{"compound": "monoclinic hafnium oxide", "system": "In-Cu pair (In(Hf)–Cu(i))", "method": "HSE06", "remark": "shallow levels aren't counted", "most positive stable charge state [e]": 2}
{"compound": "wurtzite gallium nitride", "space_group": "P6_3mc, hexagonal", "system": "Li-Mn pair (LiGa–MnGa)", "method": "HSE06", "remark": "shallow levels aren't counted", "most positive stable charge state [e]": 1, "lowest stable charge state [e]": -3}
{"compound": "baddeleyite (zirconia)", "system": "Al-Y pair (AlZr–YZr)", "method": "HSE06", "remark": "the host may rearrange around Al_Zr–Y_Zr(0); shallow levels aren't counted", "most positive stable charge state [e]": 0}
{"compound": "4H-silicon carbide", "space_group": "P6_3mc, hexagonal", "system": "Al-H pair (Al(Si)–H(i))", "method": "HSE06", "remark": "shallow levels aren't counted", "most positive stable charge state [e]": 0, "lowest stable charge state [e]": -2}
{"compound": "diamond cubic Si", "space_group": "Fd-3m", "system": "Pt on Si's site next to Sb on Si's site", "method": "HSE06", "remark": "shallow levels aren't counted", "most positive stable charge state [e]": 1, "lowest stable charge state [e]": -1}
{"compound": "alpha-quartz silica", "space_group": "P3_221, trigonal", "system": "N-H pair (N(O)–H(i))", "method": "HSE06", "remark": "shallow levels aren't counted", "most positive stable charge state [e]": 1}
{"compound": "alpha-alumina", "system": "C-Zr pair (CO–ZrAl)", "method": "HSE06", "remark": "C_O–Zr_Al(+7) has rearranged away from the named sites; C_O–Zr_Al(+7) may not be converged; the host may rearrange around C_O–Zr_Al(+7); shallow levels aren't counted", "most positive stable charge state [e]": 7}